Q: What does DFT-LDA give for Sb at the Se position in CdHg2S2Se in #5 (1-in-4 replacement) (remark: doubtful: it includes the strain energy of another functional's geometry)?
A: The ΔE_sub is 1.23 eV.

Task: estimate the r2SCAN meta-GGA result for Ti at the La position in LaCN2F in #63 (1-in-6 replacement).
Answer: ΔE_sub 4.36 eV